{"compound": "decomposition of adsorbed CH3C(CH)O to adsorbed CH3CO and adsorbed CH on the W(110) surface", "method": "harmonic transition-state theory on optB88-vdW//rev-vdW-DF2", "remark": "the same calculation in rev-vdW-DF2 missed its lab check on barriers", "log10 of the forward rate coefficient in s⁻¹ at 200 °C": 7.8, "log10 of the forward rate coefficient in s⁻¹ at 300 °C": 8.7, "log10 of the forward rate coefficient in s⁻¹ at 400 °C": 9.4, "log10 of the backward rate constant in site⁻¹ s⁻¹ at 300 °C and unit coverages": 0.7}
{"compound": "HfF4(s)", "space_group": "C2/c", "system": "etch reaction HfF4(s) + NH3(g) → HfF4(NH3)(g)", "method": "ωB97M-V//r2SCAN+rVV10", "remark": "only r2SCAN+rVV10 has a lab check's verdict", "overall reaction energy, normalised to the number of atoms removed [eV]": 1.66}
{"compound": "non-crystalline InGaZnO4", "system": "O atom (bonded to 1 In and 2 Ga; 3.88 Å from the defect) at interstitial H (charge -1; as a hydroxyl; nearest metals In at 2.5 Å, Ga at 2.6 Å, Ga at 2.7 Å, In at 2.8 Å and Ga at 2.9 Å)", "method": "r2SCAN meta-GGA", "remark": "not checked against measurements; a learned potential made the glass; metals trap two of the electrons, and in HSE06 such forms are almost never as stable as charge +1; without the cell's charged background, about 0.2 eV higher per unit of positive charge; with the core hole its sign may differ", "initial-state O 1s core-level shift (CLS) from the mean O binding energy in the defect-free film [eV]": 0.43, "initial-state oxygen 1s core-electron binding energy minus that of the same atom without the defect [eV]": -0.04}
{"compound": "bis(N,N'-diisopropylacetamidinato)cobalt adsorbed on bare Cu(111)", "system": "molecular adsorption, coverage 0.67 nm⁻²", "method": "r2SCAN+rVV10", "remark": "partly dissociated, with a bond stretched by over 18%", "shortest bond from adsorbate Co to surface Cu [Å]": 2.49, "shortest bond from adsorbate N to surface Cu [Å]": 2.19, "maximum change in Co–N bond length upon adsorption [Å]": 0.749, "maximum change in C–N bond length upon adsorption [Å]": 0.081, "largest adsorption-induced change in C-C bond length [Å]": -0.021}